compound, system, theory, remark, classical hole capture barrier at charge -1 from the configuration coordinate diagram [eV], "nonradiative hole capture barrier in the Marcus approximation, charge state -1 before capture [eV]"
monoclinic HfO2, "hafnium-site lutetium, total magnetic moment 1 μB for q = 0 and 0 μB for q = -1", DD-r²SCAN, "the same atoms are lower as another defect; the host also self-traps holes; from an extrapolated curve; such barriers missed their lab check, and real ones can be far lower", 0.00, 0.01